| Compound | Symmetry | System | Method | Remark | Result |
|---|---|---|---|---|---|
| InAlP2 (indium aluminum phosphide) | P-4m2 | Nb_Al | HSE06 | a charge may not be stable | most positive stable charge 2 e |
| MgZnSe2 (magnesium zinc selenide) | P-4m2 | Au_Mg, alloy with ordered site occupancies | DD-RSH-CAM | a lower state may be missing; a further charge may be stable; this method missed its lab check | most positive stable charge 1 e; minimum stable charge q_min -1 e |